| Crystal | Space group | System | observed | Theory | Remark | Result |
|---|---|---|---|---|---|---|
| Sc2NiIn2Sn4 | Cmmm | - | - | PET-OMat-S (machine-learned potential) | - | bulk modulus 66 GPa |
| TaSn2SSe5 | Cm | sheet, 2 layers | - | rev-vdW-DF2 | - | electronic density of states near the Fermi level (within about 0.2 eV) 0.188 states/eV per atom |
| Mn2PAs | Pmn21 | (010) facet, 10.6 Å film | - | MACE-MPA-0 (machine-learned potential) | - | E_surf 1.49 J/m² |
| SrTiSb2 | R-3m | (11-20) facet, 6.2 Å film | - | GGA-PBEsol | - | WF 3.51 eV |
| Ti2Co2Pd | P4/mbm | - | - | MS-B86bl | doubtful: it includes the strain energy of another functional's geometry | ΔEf -0.42 eV per atom |
| Mg2La2BiSbO | Cmcm | - | - | HSE06 hybrid DFT | - | electronic density of states near the Fermi level (within about 0.4 eV) 0.370 states/eV per atom; formation energy referenced to the I4/mmm phases of Mg2La2Sb2O and Mg2La2Bi2O 2.132 meV/atom |
| Rh3PtTe8 | C2/m | neutral B interstitial, 36-atom cell, from the pure elements | - | PET-OMat-S (machine-learned potential) | - | E_f 1.67 eV |
| CaYSn2 | P4/mmm | - | - | r2SCAN+SOC | - | electronic density of states near the Fermi level (within about 0.4 eV) 0.548 states/eV per atom |
| Ga2Al2NP3 | R3m | (11-20) facet, 3.7 Å film | - | GGA-PBEsol | - | E_surf 0.51 J/m² |
| TaVRuAl | F-43m | - | - | r2SCAN meta-GGA | - | net magnetic moment μ 0.75 μB per atom |
| Ti4PbSiN2 | P2/m | - | - | BEEF-vdW | doubtful: the cells may differ in a second way, such as a distortion that only some of them made, so their differences needn't come from the stated change | electronic density of states near the Fermi level (within about 0.4 eV) 0.591 states/eV per atom |
| wurtzite-stannite Cu2ZnGeS4 | Pmn21 | chlorine atom occupying a sulfur lattice site (site 1 of 3), 1 in 16 | - | PBEsol+D3 | - | net magnetic moment of the simulation cell (spin only) 0.953 μB; largest on-site spin moment 0.123 μB |
| Pd2Cu2Sn | C2/m | platinum atom occupying a palladium lattice site, 1 in 12 | - | r2SCAN meta-GGA | - | a-axis lattice constant 8.073 Å; b lattice parameter 4.011 Å; lattice parameter c 5.808 Å; mean dopant–neighbour distance over the 12 closest atoms 2.774 Å; volume change per atom 0.151 % |
| Fe6Co | - | (11-20) surface slab, about 10 Å thick ({321} on the underlying cubic axes), with Al for the outermost Fe | - | PBEsol+DMFT | - | long-time d-shell moment in the paramagnet (maximum over sites) 2.154 μB; max. d-shell μ_inst 2.546 μB |
| SrGe2I6 | C2/m | - | - | r2SCAN+rVV10 | - | electron effective mass 0.47 m0 |
| alpha-MnO2 | - | (110) facet, 6.9 Å film | MnO2 (β, P42/mnm): electron affinity = 5.29 eV (pyrolytic, high vacuum after heat treatment) | r2SCAN meta-GGA | not the ground state | EA 7.07 eV |
| MgZn2SSe2 | I-4m2 | (100) facet, 9.9 Å film | - | r2SCAN-L | - | EA 3.54 eV |
| Pd5Al3 | Pbam | tin atom occupying an aluminum lattice site (8-fold site), 1 in 12 | - | GGA-PBEsol | - | ΔE_sub 1.37 eV |
| CoPS | Pmn21 | neutral Co-on-S antisite, 24-atom cell | undoped CoPS (pyrite-type derivative, tetragonal): band gap = 0.4 eV (298 K) | HSE06 hybrid DFT | doubtful: the run may have ended in a false, metastable or unconverged electronic or spin state | calculated widest band gap in the vicinity of the Fermi level 0.819 eV; calculated energy separation between the highest filled and lowest empty states 0.819 eV; net magnetic moment of the simulation cell (spin only) 1 μB; largest on-site spin moment 1.773 μB |
| ZrAuIn | P63mc | tungsten atom occupying a zirconium lattice site, 1 in 12 | - | EV93 | - | electronic density of states near the Fermi level (within about 0.4 eV) 0.433 states/eV per atom |
| Ni3Au3Te8 | R-3m | bismuth atom occupying a gold lattice site (6-fold site), 1 in 6 | - | WC | doubtful: it includes the strain energy of another functional's geometry | ΔE_sub -0.03 eV |
| SnGe3 | R3m | neutral tin vacancy (site 2 of 2), 32-atom cell, Ge-rich | - | PET-OMat-S (machine-learned potential) | - | E_f 2.21 eV |
| GeRhTe3 | R-3 | two-dimensional structure, 1 layer | - | rVV10 | - | cleavage energy Ecl 0.42 J/m² |
| Pt3Te2 | R32 | (0001) surface, 10.6 Å film | - | r2SCAN+SOC | - | electronic density of states near the Fermi level (within about 0.2 eV) 0.505 states/eV per atom |
| Ni3AgCu2Al8 | Pm | - | - | EAM (force field) | doubtful: it relaxed to a cell whose proportions differ from the given one's by over 8% | shear modulus (VRH average) 35.05 GPa; E_VRH 94.15 GPa; largest normal-mode wavenumber at the simulation cell's Brillouin-zone center 327.5 cm-1; formation energy referenced to the R3m phases of Ag2CuAl4 and Ni2CuAl4 7.869 meV/atom; Poisson's ratio νH in the Hill approximation 0.343; polycrystalline longitudinal sound velocity 5.429 km s⁻¹ |
| Pd10ZnAg | C2/m | - | - | r2SCAN meta-GGA | - | electronic density of states near the Fermi level (within about 0.4 eV) 1.215 states/eV per atom; shear modulus (VRH average) 44.53 GPa; E_VRH 123.0 GPa; formation energy referenced to the C2/m phases of Pd5Zn and Pd5Ag -3.312 meV/atom; Poisson's ratio νH in the Hill approximation 0.381; polycrystalline longitudinal sound velocity 4.497 km s⁻¹ |
| Heusler MnCo2Si | Fm-3m | Ti substituting for Co, 1 in 16 | - | r2SCAN meta-GGA | - | electronic density of states near the Fermi level (within about 0.4 eV) 0.309 states/eV per atom; spin polarization P close to the Fermi level 52.30 %; net magnetic moment of the simulation cell (spin only) 41 μB; largest on-site spin moment 3.274 μB |
| MgZrGa6 | P4/mmm | - | - | BEEF-vdW | - | electronic density of states near the Fermi level (within about 0.4 eV) 0.373 states/eV per atom |
| Ba3Pd7In2 | - | (100) surface slab, about 14 Å thick (on the ordered crystal's own axes), with Al for the outermost In | - | GGA-PBEsol | doubtful: a label or description may not fit the structure that was computed | WF 3.43 eV |
| HfNb5Mn4Ru2 | I4mm | far pair | - | GGA-PBEsol | - | electronic density of states near the Fermi level (within about 0.4 eV) 0.632 states/eV per atom; pair association energy (negative favors association) -0.160 eV |
| TiAuZnAl | P2/m | - | - | PBEsol+DMFT | - | long-time d-shell moment in the paramagnet (maximum over sites) 0.274 μB; max. d-shell μ_inst 1.717 μB; mass enhancement factor 1.212 |
| CdZn3S4 | P-4m2 | gallium atom occupying a zinc lattice site (site 1 of 2), 1 in 12 | - | r2SCAN+D3(BJ)-ATM | doubtful: it includes the strain energy of another functional's geometry | ΔE_sub 1.71 eV |